Calculated properties

compound & symmetry & case & functional & ionization potential [eV] \\
\hline
ScInSe2 & P63/mmc & (0001) surface & r²SCAN & 4.54 \\